Calculated properties

TaNb14Sn [#123]
functional: r²SCAN
bulk modulus: 172 GPa

WIrB4 [P-6m2]
functional: r²SCAN
bulk modulus: 316 GPa

Y2PdGa10 [#139]
functional: r²SCAN
absorption of a small sphere in water (400 to 700 nm): 10 μm²/μm³
absorption of a small sphere in water (700 to 1350 nm): 3.6 μm²/μm³

MnNi2Zn [Fm-3m]
functional: r²SCAN
unscreened plasma energy of free electrons: 6.45 eV
lowest plasmon: 14.72 eV
plasmonic quality −ε1/ε2 at 633 nm: 0.26
sunlight absorbed by an opaque piece: 38 %
daylight through a 10 nm film: 31 %
mean interband ε2 from 800 to 2500 nm: 17

Ba3Sb2(PO4)4 [C2/c]
functional: r²SCAN
electron density of states mass: 10 m_e
effective density of conduction states at 300 K: 8.3e+20 per cm³
distance to the next conduction band: 0.00 eV
hole mass: 4.0 m_e
hole density of states mass: 3.5 m_e
effective density of valence states at 300 K: 1.7e+20 per cm³

Sc8PtZn2 [#12]
functional: r²SCAN
magnetisation: 0.071 T
spin polarisation at Fermi level: -3 %

LaAg2In [Fm-3m]
functional: r²SCAN
mean Bader charge (La): 1.45 e
mean Bader charge (Ag): -0.65 e
mean Bader charge (In): -0.16 e

YInGa2S6 [#15]
functional: r²SCAN
field gradient Vzz (Ga): -2.30 ×10²¹ V/m²
field gradient's asymmetry (Ga): 0.87
quadrupole coupling size (Ga): 9.53 MHz
highest NQR line (Ga): 5.33 MHz

Ta6WMo5 [#71]
functional: r²SCAN
states at the Fermi level per eV per atom of its element (Ta 5d): 0.40
states at the Fermi level per eV per atom of its element (W 5d): 0.69
states at the Fermi level per eV per atom of its element (Mo 4d): 0.63

Ti2I3Br [Pmn21]
functional: r2SCAN+U+rVV10
calculated band gap: 2.0 eV

Na2Hg(SO4)2 [#15]
functional: r2SCAN shifted to the HSE06 gap
refractive index at long wavelengths: 1.65
electronic permittivity: 2.74
refractive index at 589 nm: 1.67
birefringence at long wavelengths: 0.046
birefringence at 589 nm: 0.050
Abbe number: 50

Tl2TcF6 [#164]
functional: r²SCAN
formation energy: -2.3 eV per atom

MnTi5Te10 [#2]
functional: r2SCAN+rVV10
states at the Fermi level: 0.51 per eV per atom

SrGaMoO5 [#15]
functional: r2SCAN+U
Neel temperature: 23 K
mean field temperature: 83 K
Curie Weiss temperature: 76 K
magnon bandwidth: 86 meV
fastest magnon speed: 5.0 km/s
slowest magnon speed: 0.89 km/s

SrV2O6 [#15]
functional: r²SCAN
field gradient Vzz (Sr): 2.64 ×10²¹ V/m²
field gradient's asymmetry (Sr): 0.53
quadrupole coupling size (Sr): 19.5 MHz
highest NQR line (Sr): 3.17 MHz
field gradient Vzz (V): -3.15 ×10²¹ V/m²
field gradient's asymmetry (V): 0.61

NpP2S6 [P42/m]
functional: r2SCAN+rVV10
distance to the next valence band of its spin: 0.08 eV

SrGeSe2 [#31]
functional: HSE06
calculated band gap: 1.6 eV

Y5Ir2Ga [#140]
functional: r²SCAN
states at the Fermi level: 0.86 per eV per atom

ScNbCoRu [F-43m]
functional: r²SCAN
mean Bader basin volume (Sc): 9.7 Å³
mean Bader basin volume (Nb): 15.0 Å³
mean Bader basin volume (Co): 15.8 Å³
mean Bader basin volume (Ru): 21.7 Å³

SrRhGa2 [Pnma]
functional: r²SCAN
states at the Fermi level per eV per atom of its element (Sr 4d): 0.21
states at the Fermi level per eV per atom of its element (Rh 4d): 0.32
states at the Fermi level per eV per atom of its element (Ga 4s): 0.018
states at the Fermi level per eV per atom of its element (Ga 4p): 0.22

Y2ScCu [#44]
functional: r²SCAN
formation energy: -0.1 eV per atom

YPdAs2 [I4/mmm]
functional: r²SCAN
nearest neighbours (Pd–As): 2.55 Å
nearest neighbours (As–As): 2.87 Å
nearest neighbours (Y–As): 2.99 Å

Am2AtBr3 [#186]
functional: HSE06
calculated least direct gap: 1.88 eV

Ti5FeIr4 [P4/mmm]
functional: r²SCAN
remark: metallic, and in good metals electrons carry most of the heat
bulk over shear modulus: 2.42
longitudinal sound speed: 5.20 km/s
transverse sound speed: 2.68 km/s
mean sound speed: 3.01 km/s
Debye temperature: 367 K
minimum lattice thermal conductivity: 0.99 W/(m K)